DFT results

formula & space group & case & method & remark & result \\
\hline
MgSn3 & I4/mmm & Bi substituting for Sn (site 2 of 2), 1 in 24 & AM05 & - & density of electronic states g(E) within roughly 0.4 eV on either side of the Fermi level 0.500 states/eV per atom \\
Mg2In6Ga & Immm & - & MS-PBEl & - & density of electronic states g(E) within roughly 0.4 eV on either side of the Fermi level 0.408 states/eV per atom \\
MnFe$_2$Co$_9$ & P4/mmm & - & r²SCAN+rVV10 & - & density of electronic states g(E) within roughly 0.4 eV on either side of the Fermi level 0.713 states/eV per atom; spin polarisation of the electronic states near the Fermi level -62.58 %; largest local magnetic moment (spin contribution) 3.623 Bohr magnetons \\
Mg$_6$YTi & P4/mmm & neutral antisite Y on the Mg sublattice (YMg) (site 2 of 2), cell size N$_{atoms}$ = 32 & r2SCAN & - & density of electronic states g(E) within roughly 0.4 eV on either side of the Fermi level 0.635 states/eV per atom; spin polarisation of the electronic states near the Fermi level -1.94 %; M$_{tot}$ per cell 9.287 Bohr magnetons; largest local magnetic moment (spin contribution) 1.725 Bohr magnetons \\
BaPdZn$_2$ & R3m & - & MVS & - & density of electronic states g(E) within roughly 0.4 eV on either side of the Fermi level 0.541 states/eV per atom \\
VMoO$_5$ & P4/n & vanadium-site Sb (Sb$_{\mathrm{V}}$), site fraction 1/4 & rVV10 & - & density of electronic states g(E) within roughly 0.4 eV on either side of the Fermi level 0.131 states/eV per atom; spin polarisation of the electronic states near the Fermi level 77.32 %; M$_{tot}$ per cell 2 Bohr magnetons; largest local magnetic moment (spin contribution) 0.491 Bohr magnetons \\
Mg$_2$HfZrRh$_4$ & P4/mmm & Hf-site Ti (TiHf), site fraction 1/4 & HSE06 & - & density of electronic states g(E) within roughly 0.4 eV on either side of the Fermi level 0.189 states/eV per atom \\
Sr$_2$MgRhO$_6$ & R$\bar{3}$ & - & MS0 & not the ground state; doubtful: the run may have ended in a false, metastable or unconverged electronic or spin state & density of electronic states g(E) within roughly 0.4 eV on either side of the Fermi level 0.640 states/eV per atom; largest local magnetic moment (spin contribution) 0.000 Bohr magnetons \\
SrMgPdZn & R3m & Sr-site Ca (CaSr), site fraction 1/13 & r2SCAN & - & density of electronic states g(E) within roughly 0.4 eV on either side of the Fermi level 0.472 states/eV per atom \\
BaIn4Ge2 & P42/mnm & - & optB88-vdW & - & density of electronic states g(E) within roughly 0.4 eV on either side of the Fermi level 0.459 states/eV per atom \\
Nb$_3$MoAl$_2$C$_2$ & P3m1 & Nb-site Cr (CrNb) (site 1 of 3), site fraction 1/12 & r2SCAN & - & density of electronic states g(E) within roughly 0.4 eV on either side of the Fermi level 0.419 states/eV per atom \\
AgGa4Al3 & P-1 & neutral Al vacancy (12-fold site), 32-atom cell & HSE06 & - & density of electronic states g(E) within roughly 0.4 eV on either side of the Fermi level 0.336 states/eV per atom \\
Ga$_4$Al$_4$N$_7$As & Cm & - & PBEsol+D3 & - & density of electronic states g(E) within roughly 0.4 eV on either side of the Fermi level 0.038 states/eV per atom \\
rhombohedral TbC3O6H3 & R3m, no. 160 & O-site N (3-fold site), 16.7% N-doped & PBEsol+SOC & - & density of electronic states g(E) within roughly 0.4 eV on either side of the Fermi level 0.519 states/eV per atom; M$_{tot}$ per cell 6.498 Bohr magnetons; largest local magnetic moment (spin contribution) 5.964 Bohr magnetons; maximum magnitude of the site-projected orbital moment 1.116 Bohr magnetons \\
BaNi$_2$Cu$_3$ & Cmcm & Ni-site Pd (PdNi), site fraction 1/8 & vdW-DF-cx & - & density of electronic states g(E) within roughly 0.4 eV on either side of the Fermi level 0.725 states/eV per atom \\
IrAgCu$_6$ & P4/mmm & neutral Cu vacancy (VCu) (next to 2 Ag, 8 Cu and 2 Ir), cell size N$_{atoms}$ = 32 & r2SCAN & - & density of electronic states g(E) within roughly 0.4 eV on either side of the Fermi level 0.573 states/eV per atom \\